Calculated properties

formula; space group; functional; remark; energy of formation [eV/atom]
CNTiW; R3m; PBEsol; -; -0.80
Co2Ni2GeSi3; Pm; r2SCAN; doubtful: it includes the strain energy of another functional's geometry; -0.37
zirconium tungsten nitride Zr3WN4; P-6m2; RPBE; doubtful: it includes the strain energy of another functional's geometry; -1.24
RuCoAl2; P4/mmm; PBE; -; -0.60
calcium zinc tin oxide Ca8ZnSnO10; R-3m; MACE-MPA-0 (machine-learned potential); -; -2.70
Se2Sn3Te; Immm; LAK; doubtful: it includes the strain energy of another functional's geometry; -0.19
W-Sn compound WSn2; P6222; PET-MAD-S 1.6 (machine-learned potential); -; 0.56
niobium tungsten sulfide NbWS4; P-6m2; PBE; doubtful: it includes the strain energy of another functional's geometry; -0.93
Zn6TeSe5; R32; PBE; -; -0.34
Tb-Ni-Bi compound TbNiBi2; P6/mmm; PBE; -; -0.31
AuMnSb; I-4m2; PET-OMat-S (machine-learned potential); -; 0.02
MnNPSn; P3m1; RPBE; doubtful: it includes the strain energy of another functional's geometry; 0.18